Calculated properties

[PBEsol] Si8Ge7C (Pm) (remark: doubtful: it includes the strain energy of another functional's geometry): formation enthalpy = 0.1 eV atom⁻¹
[PBEsol] NbVO4 (I-4m2) (remark: doubtful: it includes the strain energy of another functional's geometry): formation enthalpy = -2.6 eV atom⁻¹
[MACE-MPA-0 (machine-learned potential)] AlInB2O6 (R-3): formation enthalpy = -2.5 eV atom⁻¹
[PBEsol] ordered Sn0.5Ge0.5O2 (I41md): formation enthalpy = -1.7 eV atom⁻¹
[SevenNet-l3i5 (machine-learned potential)] TaNbB2 (Amm2): formation enthalpy = -0.8 eV atom⁻¹
[PET-OMat-S (machine-learned potential)] CoFe5Mn2 (C2/m): formation enthalpy = 0.0 eV atom⁻¹
[PBEsol] defect chalcopyrite cadmium indium selenide: formation enthalpy = -0.5 eV atom⁻¹
[SevenNet-0+D3(BJ) (machine-learned potential)] ZrPbBr6 (P312), 2D form, 1 monolayer: formation enthalpy = -1.4 eV atom⁻¹
[r²SCAN] ordered NaTa0.5Nb0.5O3 (P4/m) (remark: doubtful: it includes the strain energy of another functional's geometry): formation enthalpy = -2.8 eV atom⁻¹
[PBE] Cs2SnBrClI4 (I4mm): formation enthalpy = -1.4 eV atom⁻¹
[SevenNet-0+D3(BJ) (machine-learned potential)] ferroelectric lithium niobate (R3c): formation enthalpy = -2.5 eV atom⁻¹; vs lab value: formation enthalpy = -1365.2 kJ/mol (hexagonal, 298 K)
[MACE-MPA-0 (machine-learned potential)] Ni3Ti3BSi2 (P-62m): formation enthalpy = -0.5 eV atom⁻¹
[SevenNet-0 (machine-learned potential)] CdZn2Mg3S3Se3 (P31m): formation enthalpy = -1.0 eV atom⁻¹
[PBEsol+D3(BJ)] magnesium alanate (MgAl2H8) (P-3m1): formation enthalpy = 0.0 eV atom⁻¹; vs lab value: formation enthalpy = -23.1 kcal/mol
[SevenNet-l3i5+D3(BJ) (machine-learned potential)] ordered AlIn0.5Ga0.5O3 (R3): formation enthalpy = -2.4 eV atom⁻¹
[revPBE] Si2CGe (R3m) (remark: doubtful: it includes the strain energy of another functional's geometry): formation enthalpy = 0.4 eV atom⁻¹
[PBE] MgNa4Te2Cl2 (I4/mmm): formation enthalpy = -1.2 eV atom⁻¹
[PET-OMAD-S (machine-learned potential)] ordered W0.5Mo0.5 (Cmmm): formation enthalpy = 0.0 eV atom⁻¹
[PBE] ordered InP0.5As0.5 (I-42d): formation enthalpy = -0.2 eV atom⁻¹
[PET-MAD-S 1.6 (machine-learned potential)] Sc2Ba3S6 (I4/mmm): formation enthalpy = -2.4 eV atom⁻¹
[RPBE] ordered HfS0.5SeTe0.5 (P3m1) (remark: doubtful: it includes the strain energy of another functional's geometry): formation enthalpy = -1.2 eV atom⁻¹
[PBE] ZrTiGe2Si2 (F222): formation enthalpy = -0.5 eV atom⁻¹
[PBEsol] Hf2CdCuO6 (R3): formation enthalpy = -2.4 eV atom⁻¹
[vdW-DF-C09] VRu3Zr3Si2 (P-62m) (remark: doubtful: it includes the strain energy of another functional's geometry): formation enthalpy = -0.7 eV atom⁻¹
[PBEsol] YHf2B6 (R-3m): formation enthalpy = -0.9 eV atom⁻¹
[rev-vdW-DF2] Mo2SeTe3 (Pm): formation enthalpy = -0.3 eV atom⁻¹
[rev-vdW-DF2] NbWS4 (Cm): formation enthalpy = -1.1 eV atom⁻¹
[PBEsol] ordered AlAs0.5P0.5 (Cm): formation enthalpy = -0.5 eV atom⁻¹
[PBEsol] TiBi2MgO6 (R-3): formation enthalpy = -2.1 eV atom⁻¹
[rSCAN] GaAgSeS (I212121) (remark: doubtful: it includes the strain energy of another functional's geometry): formation enthalpy = -0.6 eV atom⁻¹
[MACE-MPA-0 (machine-learned potential)] ordered WGe0.5Si1.5 (P4mm): formation enthalpy = -0.2 eV atom⁻¹
[PBEsol+D3(BJ)] RbNaBeF4 (P63): formation enthalpy = -3.0 eV atom⁻¹